Calculated properties

crystal & symmetry & case & theory & result & experimental value \\
\hline
Na₄SiGeS₅O & Cm & - & DFT (r2SCAN) & hole mass (harmonic mean over directions) 1.301 m_e & - \\
germanium diselenide(100) surface & Fdd2 & film 6.9 angstroms in thickness & HSE06@PBE & calculated smallest direct gap 1.805 eV & bulk GeSe2 (P21/c): band gap 2.5 eV (crystalline) \\
HfZrN₂ & C2/m & O dopant on a N site (next to 2 Hf and 4 Zr), 6.25% O-doped & DFT (PBEsol) & density of states within about 0.4 eV of the Fermi level 0.319 states/eV per atom & - \\
CaMg₄O₅ & R3̄m & P dopant on an O site (site 2 of 3), 6.67% P-doped & LAK & net spin moment of the cell 1 μB; largest spin moment on one atom 0.330 μB & - \\